crystal; functional; remark; thermochemical threshold energy at 0 K [eV]
dissociative (e,2e) ionization of gas-phase SnCl2(C2H4) to C2H4⁺ and neutral SnCl2; B2GP-PLYP-D3(BJ)//ωB97X-D3(BJ); not checked against measurements; 10.65